Calculated properties

hybrid DFT (HSE06) predicts that Ca2CoO3 (Immm) has a total magnetic moment per atom of 0.17 μB per atom.